DFT results

When Li4Cu3AgS4 [I-42m, tetragonal] is calculated with hybrid DFT (HSE06) (remark: doubtful: it includes the strain energy of another functional's geometry), the excess enthalpy over a mechanical mixture of P42/mmc LiCuS and P42/mmc LiAgS is 5.204 meV per atom.